Formula  Case  Functional  Remark  log₁₀[r_uptake(H-terminated Ge)/r_uptake(SiO2)] at 400 °C  log₁₀[r_uptake(H-terminated Ge)/r_uptake(SiO2)] at 500 °C  log₁₀[r_uptake(H-terminated Ge)/r_uptake(SiO2)] at 600 °C
Ge(100)-(2×1), with one H on each dimer atom versus amorphous SiO2 with 4.1 OH per nm²  initial uptake of SiH4 with no inhibitor, precursor at 10 Pa  transition-state theory on optB88-vdW//r2SCAN+rVV10 (no better than guessing on published processes)  r2SCAN+rVV10 missed its lab check on sticking probabilities; first steps on ideal surfaces, not a film's selectivity; one patch of a glass that a learned potential made; the slab has a lower form; this approach missed its lab check on selectivity  -1.1  -0.8  -0.5